Calculations on the 2D heterostructure PtTeS/zirconium disulfide with r2SCAN+rVV10 with HSE06 band edges (remark: this method failed a lab check: barrier for holes) yield a hole barrier from the lower sheet into the upper of -0.494 eV. With r2SCAN+rVV10, we obtain for a fcc palladium(111)/monoclinic gallium telluride (20-1) stack (remark: this method failed a lab check: work of separation) a work of separation of 1.21 J/m².